DFT results

According to PBEsol, the (11-20) face of thallium indium disulfide-II (d_slab = 5.8 Å) has a mean distance to the nearest neighbour of 2.608 Å, a distance between the film's outermost nuclei of 4.227 Å and a shortest distance between two atoms of 2.384 Å.
At the PBE level, the (010) face of LiBC5 in Amm2 (d_slab = 11.5 Å) shows a mean distance to the nearest neighbour of 1.529 Å, a distance between the film's outermost nuclei of 10.26 Å and a shortest distance between two atoms of 1.252 Å.